Simulation summary

At the r2SCAN level, Ba2Ta5O9 (P4/mmm) shows a bulk modulus K of 208 GPa. According to r2SCAN+rVV10, the (2 1 1) surface of Cs2NaAsBr6 (Fm-3m) has a γ_surf of 0.31 J/m^2. At the HSE06 level, Cu2HgIn2S5 (C2) shows a calculated minimum direct band gap of 0.88 eV and a calculated E_g^SOC of 0.87 eV. According to HSE06, with a core hole and no reference, Hf2TiO6 (P42/mnm) has an average O 1s binding energy (HSE06, core hole) of 526.70 eV. According to r2SCAN, HfRu6P4 (P-6m2) has a r.m.s. velocity on the Fermi surface of 3.29 10⁵ m/s, an a-axis plasma frequency of 2.20 eV, an intraband plasma frequency for b-axis polarisation of 2.20 eV and an ω_p (E ∥ c) of 3.86 eV. At the r2SCAN level, Mn2Ni5Ge (Pbam) shows a width of the spectral range with hyperbolic behavior of 0.00 eV, a C* (CIE L*C*h) of 2, a L* colour parameter of 81, a color coordinate a* of 2, a b* value of 1 and a smallest eigenvalue of the plasma frequency tensor of 3.68 eV. At the r2SCAN+U level, BaMgScF7 (P21/c) shows a bulk modulus K of 57 GPa. At the r2SCAN+rVV10 level, MgZn4Te5 (P3m1) shows a r2SCAN phonon thermal conductivity in the a direction at 300 K from Boltzmann transport theory of 12.42 W/m-K, a BTE-calculated b-direction phonon thermal conductivity κ_ph at 300 K in r2SCAN of 12.42 W/m-K, a c-axis lattice thermal conductivity at 300 K from the Boltzmann transport equation with r2SCAN of 7.53 W/m-K, a Λ_50 at 300 K (phonon BTE, r2SCAN) of 283.1 nm, a mean κ_lat at 300 K with no phonon–isotope scattering (r2SCAN phonon BTE) of 11.19 W/m-K and a relative weight of four-phonon processes in the scattering of heat-conducting phonons at 300 K (r2SCAN Boltzmann transport) of 22.3 %. At the HSE06 level, double perovskite Ba2MgWO6 (Fm-3m) shows a calculated minimum direct band gap of 4.47 eV, a density ρ of 7.23 g/cm³ and an energy relative to competing phases of -44 meV/atom. According to r2SCAN, the (1 3 0) surface of Zr4ON3 (Cmmm) has a γ_surf of 1.93 J/m^2. According to HSE06, SrZnPF (P4/nmm) has a calculated minimum direct band gap of 1.72 eV, a density ρ of 4.59 g/cm³ and an energy relative to competing phases of 6 meV/atom. According to optB86b-vdW, GeSb4S4 (P-3m1) has a ΔH_f of -0.19 eV atom⁻¹.